HCOOH on CH2CHCHCH2/Ru(0001) at a precoverage of 2.0 CH2CHCHCH2/nm², 1.02 nm² cell by rev-vdW-DF2 → shortest interfacial O–Ru bond, adsorbate O to surface Ru 2.21 angstrom, longest O-C bond length in the adsorbate 1.31 angstrom, d(C–H) in the adsorbate 1.10 angstrom, d(O–H) in the adsorbate 1.05 angstrom